First-principles data

With r2SCAN+rVV10 with HSE06 band edges, we obtain for 6H SiC (0001)A with a Pn-3m Cu2O (111) overlayer, coincidence cell 2 a valence band lineup (film measured from the substrate) of 0.580 eV and a conduction band lineup (film measured from the substrate) of -0.383 eV.

With r2SCAN+rVV10, we obtain for ordered Ta0.75Nb0.25 in P4/mmm a magnetic moment of 0.0 μB per atom.

Calculations on the junction between Ge and GaAs0.25P0.5Sb0.25, pseudomorphic on In0.1875Al0.8125P(110) with HSE06+SOC (remark: this method failed a lab check: barrier for electrons) yield a conduction band lineup (second layer measured from the first layer) of 0.219 eV.

Calculations on C2/m MgV2O6(001) on R-3m BaGeF6(01-12) with r2SCAN+rVV10 with HSE06 band edges yield a valence band lineup (film measured from the substrate) of 2.62 eV and a conduction band lineup (film measured from the substrate) of -1.95 eV.

With r2SCAN+rVV10, we obtain for I4_1/a SrZnF4 (101) with a P-62m SrAs (10-10) overlayer an ideal work of separation (W_sep) of 1.76 J m-2, a shortest film–substrate distance of 2.31 angstrom and a dipole-induced potential shift at the interface of -0.986 eV.

Calculations on Al5Rh4Ta in P4/mmm with r2SCAN yield a volumetric mass density of 8.71 g/cc, a decomposition energy (negative if stable) of 20 meV atom⁻¹, a cohesive energy of the solid of 5.75 eV atom⁻¹ and a density of states at the Fermi energy of 0.27 per eV per atom.

Calculations on Fd-3m Si (110) with an I4/mmm Ba2ZnN2 (001) overlayer, coincidence cell 2 with r2SCAN+rVV10 with HSE06 band edges yield a valence band lineup (film measured from the substrate) of 0.263 eV and a conduction band lineup (film measured from the substrate) of 0.331 eV.

Calculations on I4/mmm MoSi2 (101) with a R-3m Ti8C5 (01-15) overlayer with r2SCAN+rVV10 yield an ideal work of separation (W_sep) of 2.99 J m-2, a shortest film–substrate distance of 1.92 angstrom and a Φ(film) − Φ(substrate) of -1.26 eV.

Calculations on the single-layer MoS2/Cu (110) interface with r2SCAN+rVV10 with HSE06 band edges (remark: this method failed a lab check: a barrier's change between two contacts, against spectra) yield a Schottky barrier height for electrons of 0.491 eV and a Schottky barrier height for holes of 1.59 eV.

Calculations on a film of Mo3Ni on a-SiO2 with r2SCAN with HSE06 band edges (remark: a learned potential made the glass; doubtful) yield a Schottky barrier height for holes of 5.07 eV.

With r2SCAN+rVV10, we obtain for Fm-3m PbS(110) on Pm-3m CsPbBr3(110), fit 2 an ideal work of separation (W_sep) of 0.406 J m-2, a shortest film–substrate distance of 2.86 angstrom and a dipole-induced potential shift at the interface of -0.867 eV.

With r2SCAN with HSE06 band edges, we obtain for a film of Ga3Sr on a-SiO2 (remark: a learned potential made the glass; doubtful) a Schottky barrier height for holes of 6.13 eV.